DFT results

Crystal	Symmetry	Functional	Remark	Result
cubic Rh2P(111)/cubic Cu(111)	-	r²SCAN+rVV10	-	ideal work of separation 2.69 J/m^2; shortest film–substrate distance 2.44 Å; contact potential difference V_CPD -0.250 eV
cubic LiAlGe(110)/tetragonal CuInS2(101)	-	r²SCAN+rVV10	-	ideal work of separation 1.30 J/m^2; shortest film–substrate distance 2.32 Å; interface dipole (ID) -0.942 eV
R-3m NaN3(01-12) on P42/mnm MgF2(110)	-	r²SCAN+rVV10	-	ideal work of separation 0.742 J/m^2; shortest film–substrate distance 2.12 Å; interface dipole (ID) -1.96 eV
cubic ScPt(110)/tetragonal CuAlS2(101) interface	-	r²SCAN+rVV10 with HSE06 band edges	this method failed a lab check: a barrier's change between two metals on one substrate	Φ_Bn 1.48 eV; Φ_Bp 1.66 eV
cubic AlSb(100)/cubic Ge(100)	-	r²SCAN+rVV10	-	ideal work of separation 1.34 J/m^2; shortest film–substrate distance 2.44 Å; interface dipole (ID) 0.0793 eV
P63/mcm Ti5Si3(0001) on P63mc InN(0001)A	-	r²SCAN+rVV10	-	shortest film–substrate distance 1.92 Å; interface dipole (ID) -0.165 eV
trigonal Ag2F(10-10)/rhombohedral NaInSe2(10-14)	-	r²SCAN+rVV10	this method failed a lab check: work of separation	ideal work of separation 0.886 J/m^2
hexagonal C(0001)/tetragonal KAgO(110) interface	-	r²SCAN+rVV10 with HSE06 band edges	this method failed a lab check: a barrier's change between two metals on one substrate	Φ_Bn 2.13 eV; Φ_Bp 0.834 eV
Sc3CuSi2	Pnma	DFT-r2SCAN	-	compression modulus 93 GPa
Pd(001) on ZnWO4(010) (wolframite structure)	-	r²SCAN+rVV10	-	equilibrium interface separation d_eq 2.06 Å
Ga4SnO8	C2/m	DFT-HSE06	-	HSE06 minimum same-k energy spacing from the lowest conduction band to the next near the conduction band minimum (up to 5 eV) 2.95 eV
AlGaN (Al fraction 0.75)/AlGaN (Al fraction 0.25) heterojunction, pseudomorphic on AlN(0001)	-	HSE06 + SOC	-	barrier height for electrons going from the first layer to the second layer -0.668 eV; calculated energy gap of the first layer 5.04 eV; calculated energy gap of the second layer 3.86 eV
Im-3m W(110) on P6/mmm NbAu2(10-11)	-	r²SCAN+rVV10	-	ideal work of separation 4.85 J/m^2; shortest film–substrate distance 2.64 Å; contact potential difference V_CPD 0.0511 eV
cubic PbTiO3(100)/orthorhombic InBr(010)	-	r²SCAN+rVV10 with HSE06 band edges	-	barrier height for holes going from the film to the substrate -1.89 eV; barrier height for electrons going from the substrate to the film -0.492 eV
cubic TiN(100)/hexagonal Zr2N2S(0001)	-	r²SCAN+rVV10	-	shortest film–substrate distance 2.08 Å; interface dipole (ID) -1.36 eV
amorphous Ta0.7Mg0.3O2.05 on 4H-SiC	-	r²SCAN with hybrid band edges	a learned potential made the glass; this method failed a lab check: barrier for electrons	conduction band offset (CBO, barrier for electrons) 0.403 eV